Relaxed structures from a DFT study of Fe on Ga's site near the interface of amorphous Al2O3 on amorphous InGa3Zn2O8

They can include metastable forms and reference structures, such as a clean host or a free molecule. Learned potentials proposed many of the starting structures, and made any amorphous part.

A periodic cell (Al52FeGa29In10O158Zn20, charge +1), relaxed in r2SCAN:
270
Lattice="11 0 0 0 11 0 0 0 25.3497" pbc="T T T"
O 7.918 9.361 0.247
Ga 8.406 3.863 0.258
O 0.365 9.928 0.323
In 2.6 3.888 0.407
Zn 7.621 0.329 0.63
Zn 3.699 0.65 0.706
O 5.708 7.159 0.746
Ga 9.66 9.098 0.905
Ga 5.604 5.21 0.978
O 9.01 5.443 1.076
Ga 3.485 7.322 1.05
O 5.868 3.176 1.219
O 3.744 5.453 1.168
In 0.033 6.197 1.199
O 1.574 7.736 1.228
O 9.103 2.748 1.563
O 3.061 2.279 1.671
Zn 0.034 2.896 1.699
O 0.477 1.011 1.83
O 3.341 10.098 1.767
Zn 1.492 9.7 1.966
O 6.323 0.335 2.086
O 9.073 10.553 2.115
O 0.821 4.521 2.309
O 9.895 7.773 2.277
Ga 6.021 2.042 2.629
Zn 8.353 6.338 2.708
O 3.987 7.795 2.813
O 5.99 5.44 2.853
Ga 10.35 0.374 3.174
O 7.299 7.912 3.16
Zn 8.77 3.426 3.285
In 7.336 9.958 3.309
Ga 2.755 1.938 3.429
Ga 5.653 7.212 3.381
Ga 3.866 9.856 3.495
O 0.408 9.817 3.658
O 4.604 2.442 3.868
Zn 4.702 4.465 3.863
O 1.001 6.768 3.928
Ga 10.708 8.07 3.916
O 7.253 2.361 3.964
Ga 1.254 4.857 4.064
O 2.797 0.297 4.175
O 8.746 5.083 4.167
O 9.906 1.786 4.315
O 5.498 9.863 4.335
Zn 2.846 7.162 4.397
O 1.706 2.965 4.493
O 3.106 5.207 4.71
O 8.545 10.589 4.924
O 3.132 8.909 5.099
O 5.21 7.22 5.227
Ga 8.146 1.381 5.299
Zn 1.671 10.172 5.267
O 9.797 7.874 5.452
Ga 5.318 2.298 5.618
O 5.757 4.138 5.656
Zn 10.584 2.907 5.787
O 0.419 4.689 5.766
In 7.703 4.806 5.948
Ga 4.946 8.991 5.929
O 6.502 1.066 6.229
Zn 4.685 5.784 6.357
O 8.627 2.795 6.516
In 2.32 3.784 6.479
Zn 10.548 6.303 6.457
In 8.721 9.26 6.532
O 3.833 2.303 6.725
O 0.575 10.094 6.796
O 6.7 8.92 7.018
O 8.881 5.778 7.241
O 4.507 10.274 7.22
O 0.825 2.45 7.316
O 1.058 7.132 7.362
Zn 1.288 0.585 7.677
O 3.449 5.059 7.71
Ga 6.297 10.716 7.735
O 5.986 5.904 7.781
O 8.277 0.075 7.974
Ga 0.473 8.69 8.031
Ga 4.139 1.719 8.442
O 9.617 8.75 8.352
In 7.788 2.27 8.49
Zn 2.521 6.607 8.468
O 3.9 7.984 8.57
O 2.858 0.449 8.846
O 5.888 1.277 8.803
In 5.989 7.721 8.822
Ga 5.151 4.682 8.957
Zn 8.642 5.174 9.015
Ga 0.123 2.667 9.063
Ga 3.858 9.759 9.111
O 10.915 0.8 9.243
O 6.922 4.026 9.347
O 9.469 3.32 9.403
O 5.784 9.803 9.534
Ga 9.323 10.83 9.55
O 4.144 3.183 9.572
O 1.026 9.137 9.703
O 1.387 3.762 9.81
O 10.05 6.262 9.956
O 7.535 7.048 10.011
Ga 9.178 7.849 9.969
O 8.137 1.093 10.415
O 2.019 6.509 10.409
Zn 1.439 10.994 10.445
O 5.073 5.882 10.477
Zn 6.277 0.351 10.678
O 9.287 9.474 10.816
Ga 2.825 3.12 10.869
O 3.155 9.705 10.925
In 0.347 5.17 11.036
Zn 6.915 5.462 11.054
Ga 1.856 8.331 11.218
O 2.361 1.494 11.425
Ga 3.526 6.056 11.457
In 8.923 2.586 11.628
O -0.001 0.179 11.979
O 10.751 3.348 12.011
O 3.285 4.364 12.148
O 8.158 4.544 12.098
O 5.382 0.862 12.245
O 2.97 7.414 12.558
O 0.451 8.307 12.556
Ga 10.023 9.666 12.566
Zn 4.088 10.379 12.58
Ga 1.36 1.028 12.908
O 8.126 8.792 13.041
O 0.55 5.488 13.087
O 5.138 8.728 13.086
O 8.288 1.64 13.478
O 2.406 10.725 13.642
Ga 6.334 1.532 13.695
O 6.273 3.487 13.651
Al 0.063 3.89 13.721
Zn 4.509 4.295 13.701
Al 7.832 4.369 13.835
Al 0.822 7.038 13.835
Fe 6.692 9.065 13.845
O 1.079 2.427 14.013
Al 3.877 7.662 14.1
O 4.783 6.142 14.362
O 9.975 10.31 14.355
O 9.449 3.917 14.523
O 6.526 10.685 14.494
O 7.619 5.837 14.808
Ga 9.315 0.97 14.897
O 2.217 6.695 14.892
O 10.444 7.362 14.921
O 3.567 9.059 15.19
O 3.422 3.79 15.326
O 6.319 8.059 15.318
Al 2.365 10.382 15.39
O 5.574 1.733 15.464
Al 10.255 9.052 15.578
O 0.744 4.227 15.652
Al 2.324 5.156 15.736
Al 5.967 6.277 15.682
Al 8.943 6.693 15.714
Al 1.323 2.416 15.805
O 2.402 1.053 16.023
O 10.517 1.937 16.064
O 0.834 9.648 16.09
Al 6.395 0.356 16.244
O 8.206 0.467 16.275
Al 4.79 3.116 16.285
O 8.76 8.422 16.297
Al 9.906 3.721 16.355
O 5.853 4.548 16.505
Al 4.281 9.075 16.817
O 8.222 3.127 16.923
O 9.253 5.368 16.875
Al 7.079 8.528 16.911
O 5.826 9.87 16.964
O 7.064 6.617 17.216
O 4.38 7.377 17.152
Al 7.469 4.712 17.284
O 3.034 10.18 17.404
O 2.558 5.292 17.478
Al 8.222 1.553 17.673
O 1.622 2.644 17.716
O 4.285 2.311 17.756
Al 2.821 1.108 17.867
Al 1.271 9.617 17.852
O 6.578 1.1 18.033
Al 3.04 6.868 18.144
O 10.473 3.578 18.219
O 1.649 7.944 18.258
Al 1.341 4.355 18.439
Al 0.103 1.883 18.547
O 10.536 9.204 18.483
O 1.137 0.29 18.563
O 9.537 0.98 18.677
O 7.221 8.638 18.676
O 0.349 5.787 18.758
Al 9.668 5.127 19.004
Al 7.493 6.891 19.028
O 7.702 4.868 19.061
Al 10.968 7.515 19.09
Al 5.269 1.683 19.159
O 9.227 6.902 19.215
Al 9.633 10.359 19.471
O 3.562 0.922 19.587
O 4.787 9.266 19.635
O 3.615 6.707 19.795
Al 6.507 9.82 19.811
O 2.112 4.215 20.101
O 6.152 6.473 20.143
O 0.679 1.948 20.249
O 6.163 2.917 20.195
O 8.152 10.317 20.363
Al 1.168 0.202 20.489
O 5.862 0.456 20.479
Al 6.334 4.705 20.532
Al 4.974 7.763 20.616
O 2.251 9.76 20.605
Al 3.928 10.491 20.613
O 9.974 4.714 20.719
O 0.355 7.526 20.825
Al 3.111 5.467 20.894
O 10.615 10.447 20.894
Al 1.526 3.012 21.288
O 4.574 4.623 21.425
O 6.459 8.777 21.409
Al 6.769 1.724 21.512
Al 0.23 5.817 21.597
Al 1.891 8.179 21.598
O 8.445 2.369 21.94
O 3.753 8.169 21.915
O 7.373 4.897 22.045
O 1.982 6.232 21.997
Al 7.847 9.681 21.993
Al 9.028 4.197 22.117
O 1.226 0.489 22.295
O 2.919 2.453 22.27
O 0.622 3.964 22.419
O 4.105 10.927 22.441
Al 4.349 3.401 22.672
Al 10.84 10.268 22.66
O 7.19 0.159 22.82
O 9.302 9.091 22.798
O 5.815 2.451 22.857
O 9.966 5.956 22.877
Al 2.706 0.835 23.068
O 1.034 8.913 23.098
O 5.187 6.411 23.433
Al 6.747 5.761 23.459
Al 4.349 7.896 23.521
Al 5.535 10.805 23.516
Al 8.821 1.704 23.55
Al 9.427 7.466 23.558
O 10.159 0.57 23.941
O 9.42 3.57 23.925
O 7.741 7.131 24.014
Al 0.185 3.977 24.078
O 5.561 9.124 24.103
O 4.21 3.509 24.434
O 2.265 0.549 24.72
O 3.048 8.023 24.691
Al 5.834 2.586 24.767
O 6.779 4.578 24.836
Al 1.229 8.434 24.825
O 5.233 0.859 24.894
O 7.649 1.954 24.874
O 1.054 5.186 24.991
O 10.442 7.73 24.988
O 0.695 2.625 25.119
Al 6.724 8.175 25.069
Al 0.573 0.777 25.284

A periodic cell (Al52FeGa29In10O158Zn20, charge +2, net moment 3 μB), relaxed in r2SCAN:
270
Lattice="11 0 0 0 11 0 0 0 25.3497" pbc="T T T"
O 7.913 9.358 0.248
Ga 8.391 3.869 0.266
O 0.358 9.926 0.329
In 2.593 3.888 0.41
Zn 7.612 0.321 0.619
Zn 3.688 0.657 0.706
O 5.692 7.16 0.744
Ga 9.654 9.098 0.914
Ga 5.597 5.209 0.969
O 8.996 5.451 1.08
Ga 3.476 7.319 1.052
O 5.866 3.177 1.214
O 3.737 5.449 1.182
In 0.021 6.197 1.199
O 1.567 7.734 1.237
O 9.086 2.762 1.578
O 3.052 2.282 1.676
Zn 0.021 2.9 1.709
O 0.472 1.015 1.836
O 3.333 10.116 1.783
Zn 1.488 9.698 1.97
O 6.328 0.335 2.085
O 9.076 10.553 2.119
O 0.803 4.531 2.322
O 9.896 7.773 2.291
Ga 6.027 2.042 2.619
Zn 8.348 6.346 2.713
O 6.005 5.447 2.839
O 3.987 7.806 2.812
O 7.301 7.929 3.147
Ga 10.348 0.378 3.179
Zn 8.75 3.463 3.291
In 7.345 9.972 3.319
Ga 2.756 1.937 3.432
Ga 5.658 7.221 3.355
Ga 3.868 9.879 3.506
O 0.411 9.822 3.67
Zn 4.712 4.469 3.84
O 4.609 2.449 3.856
Ga 10.709 8.078 3.925
O 7.247 2.368 3.97
O 1.007 6.781 3.966
Ga 1.266 4.871 4.066
O 2.791 0.305 4.202
O 8.751 5.111 4.191
O 9.918 1.804 4.314
O 5.504 9.9 4.34
Zn 2.859 7.175 4.386
O 1.715 2.978 4.496
O 3.127 5.218 4.705
O 8.573 10.606 4.925
O 3.151 8.914 5.116
O 5.244 7.24 5.215
Ga 8.18 1.404 5.291
Zn 1.665 10.15 5.272
O 9.836 7.906 5.493
Ga 5.366 2.316 5.587
O 5.782 4.156 5.642
Zn 10.613 2.927 5.772
O 0.456 4.704 5.786
Ga 4.976 9.001 5.915
In 7.715 4.857 5.983
O 6.54 1.088 6.233
Zn 4.708 5.795 6.323
O 8.656 2.827 6.513
In 2.361 3.786 6.462
Zn 10.588 6.317 6.453
In 8.789 9.309 6.56
O 3.875 2.306 6.7
O 0.591 10.071 6.832
O 6.757 8.939 7.007
O 4.555 10.28 7.222
O 0.859 2.445 7.305
O 8.92 5.825 7.263
O 1.04 7.14 7.454
Zn 1.326 0.588 7.648
O 3.494 5.069 7.694
O 6.043 5.916 7.739
Ga 6.351 10.735 7.711
O 8.322 0.102 7.96
Ga 0.491 8.707 8.112
Ga 4.191 1.721 8.406
Zn 2.576 6.616 8.445
In 7.84 2.275 8.47
O 9.627 8.875 8.49
O 3.953 7.987 8.578
O 2.901 0.455 8.832
O 5.934 1.283 8.8
In 6.059 7.734 8.778
Ga 5.21 4.691 8.912
Ga 0.162 2.644 9.047
Zn 8.72 5.184 9.019
Ga 3.939 9.77 9.083
O 10.962 0.778 9.245
O 6.984 4.044 9.321
O 9.524 3.328 9.405
O 4.209 3.193 9.53
O 5.848 9.809 9.527
Ga 9.371 10.778 9.541
O 1.435 3.726 9.81
O 1.018 9.146 9.799
O 10.071 6.287 10.025
O 7.556 7.097 10.049
Ga 9.203 7.876 10.08
Zn 1.548 0.033 10.419
O 8.197 1.079 10.398
O 5.124 5.871 10.442
O 2.074 6.502 10.402
Zn 6.331 0.371 10.653
Ga 2.911 3.131 10.828
O 3.22 9.714 10.902
In 0.409 5.152 11.015
Zn 6.96 5.468 11.024
O 9.304 9.497 10.981
Ga 1.963 8.311 11.21
O 2.545 1.496 11.443
Ga 3.595 6.041 11.427
In 8.951 2.604 11.592
O 0.147 0.316 11.952
O 10.781 3.345 12.009
O 3.31 4.367 12.132
O 8.165 4.535 12.093
O 5.426 0.891 12.221
O 3.07 7.4 12.536
Ga 10.355 9.78 12.509
Zn 4.04 10.532 12.522
O 0.58 8.336 12.599
Ga 1.489 1.149 12.908
O 0.535 5.502 13.071
O 5.072 8.83 13.062
O 7.869 8.436 13.212
O 8.285 1.675 13.454
Ga 6.343 1.585 13.673
O 6.255 3.509 13.65
Al 0.053 3.909 13.714
Zn 4.48 4.28 13.711
O 2.42 10.765 13.652
Al 7.826 4.371 13.826
Al 0.748 7.025 13.856
Fe 6.529 9.03 13.864
O 1.143 2.507 14.016
Al 3.704 7.557 14.197
O 9.87 10.252 14.251
O 4.722 6.12 14.406
O 6.561 10.69 14.415
O 9.444 3.94 14.512
O 7.565 5.808 14.825
Ga 9.294 0.963 14.853
O 2.162 6.677 14.89
O 10.374 7.356 14.909
O 3.515 9.028 15.182
O 3.397 3.778 15.338
O 6.238 7.987 15.34
O 5.545 1.713 15.431
Al 2.336 10.385 15.4
Al 10.179 9.051 15.544
O 0.714 4.238 15.675
Al 5.918 6.219 15.722
Al 8.878 6.677 15.724
Al 1.307 2.424 15.815
Al 2.297 5.133 15.761
O 2.374 1.055 16.022
O 10.499 1.928 15.996
O 0.762 9.665 16.051
Al 6.378 0.362 16.236
O 8.191 0.45 16.234
Al 4.762 3.088 16.289
Al 9.886 3.717 16.346
O 8.692 8.421 16.273
O 5.825 4.512 16.531
Al 4.239 9.059 16.818
O 8.205 3.103 16.897
O 9.222 5.355 16.874
Al 7.027 8.495 16.922
O 5.792 9.857 16.898
O 7.04 6.589 17.227
O 4.338 7.361 17.151
Al 7.453 4.68 17.297
O 2.983 10.165 17.367
O 2.54 5.283 17.49
Al 8.213 1.532 17.651
O 4.264 2.273 17.749
O 1.594 2.636 17.719
Al 1.212 9.609 17.83
Al 2.79 1.096 17.874
O 6.562 1.085 18.001
O 10.44 3.556 18.213
Al 3.004 6.862 18.162
O 1.613 7.939 18.227
Al 1.313 4.347 18.448
O 10.497 9.189 18.47
O 1.111 0.279 18.558
Al 0.081 1.875 18.569
O 9.519 0.959 18.659
O 0.316 5.776 18.731
O 7.174 8.62 18.671
Al 9.643 5.114 19.01
Al 7.466 6.872 19.04
O 7.689 4.844 19.066
Al 10.939 7.502 19.086
Al 5.255 1.658 19.158
O 9.199 6.893 19.216
Al 9.613 10.345 19.474
O 3.541 0.896 19.581
O 4.763 9.249 19.626
O 3.58 6.704 19.806
Al 6.484 9.798 19.825
O 2.08 4.212 20.108
O 6.12 6.449 20.137
O 6.147 2.895 20.189
O 0.664 1.935 20.255
O 8.133 10.289 20.361
Al 1.153 0.185 20.494
O 5.85 0.439 20.462
Al 6.308 4.682 20.539
Al 4.953 7.748 20.622
O 2.228 9.742 20.599
Al 3.902 10.468 20.617
O 9.965 4.706 20.72
O 0.346 7.506 20.814
Al 3.088 5.457 20.906
O 10.597 10.436 20.893
Al 1.505 3.004 21.298
O 4.552 4.606 21.42
O 6.441 8.754 21.404
Al 6.758 1.704 21.52
Al 0.216 5.808 21.609
Al 1.873 8.168 21.604
O 8.434 2.363 21.945
O 3.736 8.17 21.917
O 7.356 4.891 22.041
O 1.966 6.226 22.011
Al 7.825 9.665 21.998
Al 9.013 4.197 22.119
O 1.212 0.476 22.294
O 2.901 2.446 22.273
O 0.604 3.96 22.427
O 4.088 10.92 22.436
Al 4.333 3.39 22.676
Al 10.821 10.262 22.665
O 7.155 0.145 22.802
O 9.285 9.087 22.802
O 5.801 2.445 22.854
O 9.945 5.954 22.878
Al 2.691 0.827 23.069
O 1.014 8.903 23.099
O 5.169 6.403 23.421
Al 6.732 5.761 23.454
Al 4.335 7.891 23.524
Al 5.514 10.8 23.518
Al 8.831 1.723 23.561
Al 9.412 7.464 23.566
O 10.153 0.57 23.945
O 9.41 3.572 23.931
O 7.724 7.132 24.013
Al 0.175 3.976 24.088
O 5.548 9.119 24.102
O 4.2 3.506 24.437
O 2.254 0.547 24.722
O 3.035 8.021 24.695
Al 5.827 2.582 24.763
O 6.77 4.579 24.831
Al 1.218 8.432 24.829
O 5.221 0.857 24.894
O 7.643 1.949 24.871
O 1.046 5.186 24.995
O 10.43 7.728 24.995
O 0.682 2.625 25.128
Al 6.714 8.177 25.072
Al 0.565 0.777 25.293

A periodic cell (Al52FeGa29In10O158Zn20, charge +2, net moment 5 μB), relaxed in r2SCAN:
270
Lattice="11 0 0 0 11 0 0 0 25.3497" pbc="T T T"
Ga 8.397 3.835 0.226
O 7.905 9.341 0.25
O 0.369 9.894 0.313
In 2.603 3.868 0.421
Zn 7.611 0.319 0.627
Zn 3.695 0.605 0.713
O 5.684 7.139 0.714
Ga 9.659 9.072 0.891
Ga 5.607 5.196 0.992
O 9.008 5.412 1.039
Ga 3.515 7.305 1.065
O 5.874 3.164 1.216
O 3.75 5.429 1.181
In 0.032 6.173 1.183
O 1.584 7.7 1.226
O 9.115 2.7 1.505
O 3.078 2.243 1.676
Zn 0.043 2.854 1.666
O 0.498 0.975 1.806
O 3.366 10.024 1.752
Zn 1.508 9.643 1.954
O 6.332 0.318 2.11
O 9.077 10.521 2.1
O 0.814 4.484 2.272
O 9.889 7.75 2.27
Ga 6.018 2.033 2.627
Zn 8.337 6.313 2.646
O 6.016 5.426 2.869
O 4.018 7.742 2.858
Ga 10.374 0.326 3.135
Zn 8.803 3.389 3.216
O 7.308 7.858 3.201
In 7.348 9.908 3.295
Ga 2.773 1.898 3.433
Ga 5.667 7.17 3.502
Ga 3.894 9.774 3.484
O 0.422 9.781 3.649
O 4.615 2.442 3.881
O 7.27 2.376 3.946
Zn 4.709 4.468 3.872
O 0.998 6.755 3.92
Ga 10.697 8.038 3.917
Ga 1.216 4.844 4.019
O 8.839 5.057 4.076
O 2.852 0.243 4.157
O 9.912 1.736 4.257
O 5.522 9.744 4.34
Zn 2.85 7.09 4.445
O 1.655 2.889 4.474
O 3.062 5.138 4.6
O 8.559 10.544 4.91
O 3.152 8.845 5.125
Ga 8.176 1.344 5.232
Zn 1.697 10.125 5.227
O 5.231 7.118 5.359
O 9.845 7.879 5.499
Ga 5.369 2.311 5.612
Zn 10.698 2.809 5.693
O 5.852 4.143 5.671
O 0.378 4.667 5.715
In 7.851 4.729 5.846
Ga 4.946 8.928 5.952
O 6.531 1.03 6.171
O 8.694 2.752 6.445
In 2.334 3.801 6.385
Zn 10.564 6.271 6.491
In 8.754 9.259 6.55
Zn 4.84 5.655 6.57
O 3.881 2.328 6.715
O 0.695 10.116 6.818
O 6.739 8.902 7.042
O 8.841 5.787 7.242
O 4.539 10.248 7.221
O 0.902 2.427 7.275
O 1.023 7.149 7.422
Zn 1.471 0.609 7.627
O 3.32 5.099 7.574
Ga 6.336 10.745 7.694
O 8.319 0.085 7.952
O 6.021 5.753 8.101
Ga 0.533 8.741 8.053
Ga 4.24 1.859 8.441
In 7.944 2.247 8.399
Zn 2.576 6.618 8.409
O 9.679 8.917 8.442
O 3.976 7.984 8.639
O 5.975 1.344 8.747
In 6.069 7.738 8.815
O 2.985 0.546 8.882
Ga 0.214 2.619 9.02
Zn 8.618 5.28 9.071
Ga 3.966 9.798 9.089
O 0.013 0.758 9.214
O 9.612 3.383 9.256
Ga 5.582 4.638 9.493
O 5.862 9.856 9.531
Ga 9.399 10.824 9.542
O 4.299 3.283 9.643
O 7.23 3.845 9.678
O 1.02 9.128 9.774
O 1.486 3.639 9.87
O 10.13 6.306 9.975
O 7.672 7.126 9.955
Ga 9.322 7.922 10.014
Zn 1.572 0.034 10.402
O 8.242 1.14 10.374
O 2.108 6.477 10.378
Zn 6.393 0.424 10.627
O 5.275 5.945 10.816
Ga 2.953 3.109 10.899
O 3.214 9.717 10.889
In 0.425 5.123 10.962
O 9.308 9.518 10.967
Ga 1.962 8.294 11.174
In 8.655 2.959 11.377
O 2.631 1.464 11.526
Ga 3.578 6.033 11.471
Zn 7.063 6.357 11.699
O 0.209 0.306 11.908
O 10.583 3.383 11.935
O 5.468 0.909 12.205
O 3.283 4.368 12.186
O 8.119 4.846 12.211
Ga 10.396 9.804 12.466
Zn 3.955 10.696 12.462
O 2.973 7.371 12.554
O 0.555 8.328 12.56
O 7.146 7.995 12.683
Ga 1.46 1.17 12.925
O 0.528 5.479 13.037
O 4.747 8.963 13.265
O 8.235 1.764 13.418
Al 10.935 3.904 13.613
Ga 6.335 1.632 13.674
O 6.238 3.553 13.654
Zn 4.489 4.351 13.737
O 2.374 10.785 13.682
Al 0.719 7.009 13.81
Al 7.794 4.42 13.886
Fe 6.511 9.033 13.865
O 1.07 2.559 13.978
Al 3.626 7.587 14.199
O 9.78 10.238 14.185
O 4.702 6.2 14.441
O 9.419 3.995 14.541
O 6.533 10.674 14.468
Ga 9.237 1.005 14.793
O 10.329 7.37 14.85
O 7.526 5.832 14.914
O 2.106 6.702 14.904
O 3.506 9.055 15.223
O 3.382 3.814 15.328
O 5.528 1.748 15.425
O 6.308 8.051 15.359
Al 2.315 10.428 15.423
Al 10.171 9.072 15.497
O 0.694 4.248 15.741
Al 1.253 2.454 15.796
Al 2.259 5.146 15.76
Al 5.855 6.296 15.802
Al 8.877 6.69 15.756
O 2.343 1.101 16.015
O 10.46 1.939 15.958
O 0.735 9.694 16.038
Al 6.363 0.391 16.23
O 8.18 0.478 16.211
Al 4.74 3.124 16.289
O 8.718 8.445 16.285
Al 9.879 3.743 16.351
O 5.784 4.559 16.566
O 8.183 3.138 16.882
O 9.218 5.382 16.908
Al 7.061 8.55 16.949
Al 4.244 9.095 16.876
O 5.791 9.888 16.934
O 4.351 7.373 17.127
Al 7.433 4.713 17.293
O 7.025 6.64 17.263
O 2.959 10.196 17.354
O 2.55 5.295 17.486
Al 8.213 1.56 17.63
O 4.247 2.295 17.743
O 1.569 2.645 17.731
Al 1.185 9.623 17.829
Al 2.764 1.138 17.876
O 6.559 1.121 17.986
O 10.411 3.556 18.218
Al 3.008 6.868 18.153
O 1.623 7.955 18.205
Al 1.306 4.36 18.43
O 10.494 9.193 18.481
O 1.096 0.289 18.559
O 9.506 0.964 18.648
Al 0.064 1.887 18.589
O 0.308 5.787 18.704
O 7.209 8.659 18.692
Al 9.633 5.123 19.004
Al 5.249 1.676 19.145
O 7.677 4.862 19.066
Al 7.471 6.897 19.061
Al 10.939 7.506 19.086
O 9.2 6.904 19.235
Al 9.603 10.354 19.477
O 3.535 0.906 19.569
O 4.765 9.255 19.605
O 3.588 6.713 19.794
Al 6.486 9.822 19.835
O 2.077 4.222 20.091
O 6.123 6.467 20.15
O 6.147 2.903 20.178
O 0.656 1.934 20.269
O 8.131 10.323 20.379
Al 1.148 0.183 20.497
O 5.84 0.451 20.451
Al 6.311 4.69 20.532
Al 4.955 7.76 20.626
O 2.231 9.743 20.585
Al 3.902 10.478 20.605
O 9.973 4.701 20.708
O 0.36 7.498 20.805
Al 3.094 5.46 20.892
O 10.595 10.43 20.892
Al 1.515 3.011 21.285
O 4.551 4.598 21.404
O 6.435 8.776 21.4
Al 6.756 1.712 21.504
Al 0.226 5.798 21.607
Al 1.88 8.165 21.597
O 8.433 2.353 21.926
O 3.737 8.181 21.911
O 7.361 4.881 22.034
O 1.978 6.227 22.004
Al 7.83 9.668 22.003
Al 9.019 4.188 22.107
O 1.217 0.459 22.298
O 2.902 2.438 22.259
O 0.619 3.968 22.412
O 4.097 10.922 22.424
Al 4.331 3.387 22.668
Al 10.825 10.243 22.662
O 7.166 0.147 22.808
O 5.797 2.436 22.844
O 9.286 9.07 22.796
O 9.943 5.942 22.862
Al 2.698 0.82 23.064
O 1.02 8.885 23.091
Al 6.732 5.746 23.449
O 5.176 6.399 23.374
Al 8.818 1.688 23.537
Al 4.338 7.88 23.516
Al 5.518 10.796 23.514
Al 9.412 7.445 23.557
O 10.149 0.543 23.934
O 9.424 3.545 23.905
O 7.724 7.118 24.006
Al 0.19 3.945 24.074
O 5.551 9.112 24.09
O 4.197 3.488 24.429
O 2.274 0.508 24.714
O 3.048 7.995 24.692
Al 5.822 2.574 24.759
O 6.764 4.562 24.823
Al 1.235 8.401 24.819
O 5.228 0.843 24.898
O 7.636 1.938 24.853
O 1.055 5.157 24.981
O 10.437 7.703 24.981
O 0.711 2.587 25.094
Al 6.71 8.164 25.059
Al 0.581 0.74 25.27
